{"formula": "h-BN", "sg": "P63/mmc", "case": "Mo on B's site", "xc": "DD-RSH-CAM", "distance between Mo and its nearest neighbor N in the +2 charge state [Å]": 1.81, "off-centre displacement of the Mo atom at charge +2 [Å]": 1.02, "distance between Mo and its nearest neighbor N in the +1 charge state [Å]": 1.88, "off-centre displacement of the Mo atom at charge +1 [Å]": 1.11, "distance between Mo and its nearest neighbor N in the 0 charge state [Å]": 1.96, "off-centre displacement of the Mo atom at charge 0 [Å]": 1.18}
{"formula": "ordered In₀.₁₂₅Al₀.₈₇₅N", "sg": "#8", "case": "substitutional molybdenum on the indium site (MoIn), chemically ordered alloy", "xc": "r²SCAN", "distance between Mo and its nearest neighbor N in the +3 charge state [Å]": 1.86, "off-centre displacement of the Mo atom at charge +3 [Å]": 0.05, "distance between Mo and its nearest neighbor N in the +2 charge state [Å]": 1.91, "off-centre displacement of the Mo atom at charge +2 [Å]": 0.07, "distance between Mo and its nearest neighbor N in the +1 charge state [Å]": 1.97, "off-centre displacement of the Mo atom at charge +1 [Å]": 0.11}
{"formula": "ordered Sc₀.₁₂₅Al₀.₈₇₅N", "sg": "#8", "case": "substitutional molybdenum on the aluminum site (MoAl), ordered alloy, Wyckoff position 2a, coordinated by 4 N at an average distance of 1.91 Å", "xc": "HSE", "distance between Mo and its nearest neighbor N in the 0 charge state [Å]": 2.03, "off-centre displacement of the Mo atom at charge 0 [Å]": 0.27, "distance between Mo and its nearest neighbor N in the -1 charge state [Å]": 2.13, "off-centre displacement of the Mo atom at charge -1 [Å]": 0.21, "distance between Mo and its nearest neighbor N in the -2 charge state [Å]": 2.07, "off-centre displacement of the Mo atom at charge -2 [Å]": 0.29}
{"formula": "ordered Ga₀.₁₂₅Al₀.₈₇₅N", "sg": "#8", "case": "substitutional molybdenum on the aluminum site (MoAl), ordered compound, not a random alloy, Wyckoff site 4b, 4 × N at d_avg = 1.89 Å", "xc": "HSE", "distance between Mo and its nearest neighbor N in the 0 charge state [Å]": 2.04, "off-centre displacement of the Mo atom at charge 0 [Å]": 0.11, "distance between Mo and its nearest neighbor N in the -1 charge state [Å]": 2.09, "off-centre displacement of the Mo atom at charge -1 [Å]": 0.13, "distance between Mo and its nearest neighbor N in the -2 charge state [Å]": 2.16, "off-centre displacement of the Mo atom at charge -2 [Å]": 0.20}
{"formula": "wurtzite aluminum nitride", "case": "substitutional molybdenum on the aluminum site (MoAl)", "xc": "DD-RSH-CAM", "distance between Mo and its nearest neighbor N in the 0 charge state [Å]": 2.05, "off-centre displacement of the Mo atom at charge 0 [Å]": 0.14, "distance between Mo and its nearest neighbor N in the -1 charge state [Å]": 2.11, "off-centre displacement of the Mo atom at charge -1 [Å]": 0.09, "distance between Mo and its nearest neighbor N in the -2 charge state [Å]": 2.18, "off-centre displacement of the Mo atom at charge -2 [Å]": 0.17}